Calculations on the interstitial O-O pair in cubic rhodium metal [Fm-3m, No. 225] (supercell: 108 sites, separation: 2.23 Å, shared host neighbors: 2, Rh neighbors of each O: 4) with r²SCAN (remark: not checked against measurements; the interaction reaches far, so further shells and periodic images may matter) yield an E_b (positive if bound) of -0.255 eV.